* Al5PAsSb3 (Imm2): PET-OMAD-S (machine-learned potential) B0 59 GPa
* ZrTa2Si2 (P4/mbm): DFT-HSE06 B0 198 GPa
* Cs2AcLaSe3S (Pm): PET-MAD-S 1.6 (machine-learned potential) B0 34 GPa
* VHfCN (P4/nmm): MACE-MPA-0 (machine-learned potential) B0 260 GPa
* Cd2Mg5S7 (R3m): MACE-MPA-0+D3(BJ) (machine-learned potential) B0 59 GPa
* LaBi4AgS8 (R3m): PET-OMat-S (machine-learned potential) B0 44 GPa
* Sc2S3 (Immm): PET-OMAD-S (machine-learned potential) B0 39 GPa
* CaSiTeO6 (P312): PET-MAD-S 1.6 (machine-learned potential) B0 126 GPa
* Ba2SrO3 (Immm): DFT-PBEsol B0 81 GPa
* ordered Ac2Se0.5S1.5Te (Cm): DFT-PBEsol B0 52 GPa
* Cs4TlF5 (I4): DFT-PBEsol B0 24 GPa
* BaAl2TiO6 (R-3): rigid-ion Morse (force field) B0 97 GPa